| Formula | Space group | Case | Theory | Remark | ¹⁷⁷Hf Fermi contact hyperfine interaction [MHz] | Dipolar ¹⁷⁷Hf hyperfine coupling constant T (A∥ = a_iso + 2T) [MHz] |
|---|---|---|---|---|---|---|
| monoclinic HfO2 | P21/c | W on Hf's site next to interstitial O, charge +1, spin 1/2, about C1 symmetry, nucleus: Hf with 8 O at 2.05 to 2.36 Å, 2.11 Å from the atom with the most spin | r²SCAN on HSE06 geometries | this charge is never the stable one; the isotropic part lacks core polarization | -25.4 | -0.61 |